Calculated properties

strontium copper oxide (Sr4Cu2O7) (P2_1/c)
functional: the study of doping limits (r2SCAN, against HSE06's band edges)
CBM energy minus n-type Fermi-level pinning energy: -0.72 eV
p-type Fermi-level pinning energy above the valence-band maximum: 0.83 eV

Au2InGaO4 (P-3m1)
functional: r2SCAN
ρ_calc: 9.99 g/cm3
decomposition energy ΔE_d (compound minus competing phases): 70 meV per atom
cohesive energy: 4.13 eV per atom

alpha-cadmium phosphide, (1 0 1) surface
functional: r2SCAN
remark: on (101), C next to Cd, H to P
E_ads(dissociated CH4, adjacent fragments, r2SCAN): 0.61 eV

zirconium osmium carbide (Zr4Os2C) (Fd-3m)
functional: r2SCAN
bulk modulus B: 194 GPa

HfCu2 intermetallic (I4/mmm), (1 1 0) surface
functional: r2SCAN
energy of hydrogen adsorption with the regularized-restored SCAN (r²SCAN) functional: -0.51 eV

Ruddlesden-Popper Sr3Fe2O6 (I4/mmm), neutral vacant O site
functional: r2SCAN+U
neutral vacancy formation energy E_f for the highest-electronegativity element: 4.16 eV
vacancy-induced change in total magnetic moment: 0.00 Bohr magnetons

iron vanadium selenide (Fe2VSe3) (P2_1/c)
functional: HSE06
volume: 23.9 Å³ per atom

TiP2S6 (Fdd2)
functional: r2SCAN+rVV10
remark: no self-trapped carrier was found
STH binding energy: 0.00 eV

strontium magnesium silicide (Sr3Mg4Si4) (Immm)
functional: r2SCAN
shear modulus μ: 43 GPa
E: 100 GPa

InSn2Bi intermetallic (Pmmn), (0 0 1) surface
functional: RPBE
γ_surf: 0.21 J m⁻²

GaGeO3 (P-31m)
functional: DD-r2SCANH with spin-orbit coupling
calculated band-gap energy: 5.21 eV

Nb3Mo3AlSn (R3), (10-14) surface
functional: r2SCAN
γ_surf: 2.48 J m⁻²